Computed values

Within GGA-PBEsol, a tin atom occupying a bismuth lattice site (Sn(Bi)) in Fe2BiAlO6 (space group No. 146) (1 in 4) is found to have an a-axis length of 5.178 Å, a c of 13.80 Å, a ⟨d⟩ from the doped site to its 6 NNs of 2.128 Å and a relative change in volume per atom of -1.184 %.

Within GGA-PBE, Pd4S (space group No. 114) is found to have a density of states N(E) averaged over approximately EF ± 0.4 eV of 0.578 states/eV per atom.

Within r²SCAN, a (010)-oriented AlSc3N4 surface (space group No. 12) (4.6 Å film) is found to have a valence band maximum below the vacuum level of 3.67 eV.

Within GGA-PBEsol, a slab cut parallel to the (11-20) plane of Cd2Th (about 8 Å thick) is found to have a work function φ of 4.03 eV.